Computed values

Compound, Space group, Case, Theory, Remark, Total (electronic + ionic) dielectric constant, lab value
antifluorite Rb2S, Fm-3m, at 4 GPa, DFT (PBEsol), -, 5.3, -
MgSiS3, R-3, -, DFT (PBEsol), -, 14.2, -
Al2GaScN4, "P4mm, tetragonal", -, DFT (PBEsol), doubtful, 44.0, -
ordered RbI0.25Cl0.75, "Pm-3m, cubic", -, DFT (PBEsol), -, 7.3, -
GaBP2, "R3m, rhombohedral", -, PBE+D3(BJ), doubtful, 11.4, -
Ga2AlCu3O6, "C2/m, monoclinic", -, DFT (PBEsol), -, 10.1, -
ordered Mg0.5Zn0.5F2, "I41md, tetragonal", -, DFT (PBEsol), -, 6.5, -
sodium azide (NaN3), "R-3m, rhombohedral", -, DFT (PBEsol), -, 4.9, static permittivity = 6.4
BAl2P2As, "I-4m2, tetragonal", -, DFT (PBEsol), doubtful, 12.3, -
ordered Cs0.25K0.75Br, "Pm-3m, cubic", -, DFT (PBEsol), -, 6.7, -
SnGa3Ca3Ge2H3, "R3, rhombohedral", -, DFT (PBEsol), doubtful, 26.0, -
B6Sb5As, Cm, -, DFT (PBEsol), -, 11.8, -
Al2InAs2Sb, "I-4m2, tetragonal", -, DFT (PBEsol), doubtful, 14.8, -
PdHfSi, "F-43m, cubic", -, DFT (PBEsol), -, 21.1, -
zinc-blende beryllium telluride, -, (001) in-plane biaxial strain of +2.25%, DFT (PBEsol), -, 8.7, -
zinc-blende boron phosphide, "F-43m, cubic", (001) in-plane biaxial strain of +3%, DFT (PBEsol), -, 9.4, "unstrained BP (cubic, F-43m): static permittivity = 11 (298 K)"
B2 rubidium chloride, -, -, DFT (PBEsol), -, 7.7, RbCl (Fm-3m): static permittivity = 4.92 (298 K)
InBN2, P-4m2, -1% biaxial strain in the (001) plane, DFT (PBEsol), doubtful, 17.5, -
Mg4K4SbP3, "I4mm, tetragonal", -, DFT (PBEsol), -, 12.3, -
Al3SbAs2, I-4m2, -, DFT (PBEsol), doubtful, 12.5, -
ZnCaSe2, "P3m1, trigonal", -, DFT (PBE), -, 9.9, -
AlInScN3, "P3m1, trigonal", -, DFT-LDA, -, 32.3, -
AgScS2, "P3m1, trigonal", -, DFT (PBEsol), -, 18.3, -
ScYN2, R3m, on the lattice of ScInN2, DFT (PBEsol), -, 12.6, -